Crystal & Symmetry & System & Functional & Remark & Result \\
\hline
Sc$_2$Zn$_2$Sn (100) & P4/mbm, No. 127 & slab thickness = 13.6 Å & r2SCAN & - & workfunction 3.54 eV \\
Re2SSe3 & P-1 & Br substituting for Se (site 2 of 3), 1 in 18 & HSE06+D3(BJ) & - & computed largest gap near E$_F$ 1.462 eV; computed HOMO-LUMO energy gap ΔE$_{HL}$ 0.000 eV \\
magnesium cyanamide (MgCN$_2$) & I-42d, No. 122 & - & r2SCAN & - & electron effective mass m* 0.71 mₑ \\
HgZnTe$_2$ & Pna2$_1$, No. 33 & - & Stillinger-Weber (force field) & - & volume per atom 30.9 Å³/atom \\
Hf2TaIr & P4/mmm & Pt substituting for Ir, 1 in 8 & MS-B86bl & doubtful: it includes the strain energy of another functional's geometry & substitution energy E$_{sub}$ -0.36 eV \\
ZrBr$_2$I$_2$ & C2/c, No. 15 & - & PET-OMat-S+D3(BJ) (machine-learned potential) & - & bulk modulus B 11 GPa \\
Na$_6$CrFeSi$_2$C$_2$O$_{14}$ & Pm, No. 6 & - & r2SCAN & not the ground state & calculated density 3.063 g cm⁻³; mean nearest-neighbour distance 1.694 angstrom; a 5.154 angstrom; unit cell dimension b 6.533 angstrom; cell parameter along the c axis 8.856 angstrom; interaxial angle β in the conventional cell 91.08 degrees \\
YSc$_4$AlN$_6$ & Pm, No. 6 & neutral Al$_{Sc}$ (site 2 of 4), 24-atom cell, μ$_i$ = μ$_i$(pure element) & vdW-DF3-opt1 & doubtful: it includes the strain energy of another functional's geometry & formation enthalpy 2.18 eV \\
CaIrGaAl & C2/m & - & r2SCAN & - & computed band-gap energy 0.00 eV \\
GaAlNAs & Cm & neutral Al-on-As antisite (next to 1 Al and 3 Ga), 36-atom cell & vdW-DF2 & - & DOS near E$_F$ (about ±0.4 eV) 0.148 states/eV per atom \\
SrLaCo (100) & Cmcm, No. 63 & slab thickness = 7.8 Å & r2SCAN & - & total magnetic moment per atom 0.29 μB per atom \\
Au$_5$Cu & P-62m, No. 189 & neutral V$_{Cu}$, cell size N$_{atoms}$ = 36 & r2SCAN & - & average outward displacement of the defect's nearest neighbors -0.003 angstrom; maximum host-atom displacement Δr$_{max}$ 0.020 angstrom \\
Cd3HgSe3S & Amm2 & - & HSE06 & - & electron effective mass m* 0.09 mₑ \\
LaGa$_3$Al (100) & I4mm, No. 107 & slab thickness = 4.5 Å & PBEsol & doubtful & DOS near E$_F$ (about ±0.2 eV) 0.793 states/eV per atom \\
B$_3$PN$_2$ & Cmcm, No. 63 & - & rev-vdW-DF2 & - & formation enthalpy -0.65 eV atom⁻¹ \\
MgSc$_3$In$_2$ (110) & P4/mmm, No. 123 & slab thickness = 10.0 Å & MACE-MPA-0 (machine-learned potential) & - & E$_{surf}$ 0.95 J/m2 \\
VRuAg$_2$ & P4/nmm, No. 129 & - & PBEsol & - & volume per atom 15.0 Å³/atom \\
K$_4$ThO$_4$ & C2/m, No. 12 & neutral O$_{i}$, 27-atom cell, μ$_i$ = μ$_i$(pure element) & PBEsol & - & formation enthalpy 0.03 eV \\
Hf$_2$Ti$_2$VSe$_{10}$ & C2/m, No. 12 & 2D sheet, 1L nanosheet & r2SCAN+D3(BJ) & - & mean nearest-neighbour distance 2.571 angstrom; z$_{max}$ − z$_{min}$ of the atomic positions 3.184 angstrom; a 3.598 angstrom; unit cell dimension b 31.16 angstrom \\
Al$_4$CN$_2$O & I-42m, No. 121 & neutral V$_{N}$, cell size N$_{atoms}$ = 40 & r2SCAN & - & net magnetic moment of the simulation cell (spin only) 1 μ_B; largest on-site spin moment 0.022 μ_B \\
Pb$_4$SnSeTe$_4$ & R-3m, No. 166 & - & r2SCAN & - & computed E$_g$ (direct) 0.737 eV \\
BeHgZnS$_3$ & Imm2, No. 44 & - & r2SCAN+SOC & - & computed band-gap energy 1.74 eV \\
InGa$_3$PSb$_3$ & R3m, No. 160 & Ge$_{Ga}$, 1 out of 12 & r2SCAN+rVV10+SOC & doubtful: it includes the strain energy of another functional's geometry & substitution energy E$_{sub}$ 1.25 eV \\
YbFe$_2$Ge$_2$ (100) & I4/mmm, No. 139 & slab thickness = 3.9 Å & PBEsol & - & largest on-site spin moment 1.873 μ_B \\
silver gallium telluride (AgGaTe$_2$) & R3m, No. 160 & (11-20) face, slab thickness = 4.4 Å & PBEsol & - & ionization energy 5.55 eV \\
LaAu$_2$In (11-20) & P6$_3$/mmc, No. 194 & slab thickness = 12.0 Å & r2SCAN & - & DOS near E$_F$ (about ±0.2 eV) 0.658 states/eV per atom \\
Ba3Zn2Sn2 & C2/m & neutral Sn vacancy, 28-atom cell, from the pure elements & PBEsol & - & formation enthalpy 1.65 eV \\
Al2C & P-3m1 & Sn substituting for Al, 1 in 18 & PBEsol & doubtful & substitution energy E$_{sub}$ 1.46 eV \\
CaY$_4$Rh$_5$ & P4/mmm, No. 123 & - & r2SCAN & - & formation enthalpy -0.80 eV atom⁻¹ \\
Rh$_2$MoO$_6$ (001) & P4$_2$/mnm, No. 136 & slab thickness = 4.5 Å & HSE06 & - & ionization energy 5.55 eV \\
Li$_4$ZnN$_2$ (11-20) & R-3m, No. 166 & slab thickness = 5.4 Å & HSE06 & - & E$_{surf}$ 0.85 J/m2 \\
CrWTiHf2N5 & Imm2 & - & v2-sregTM & - & computed band-gap energy 0.00 eV \\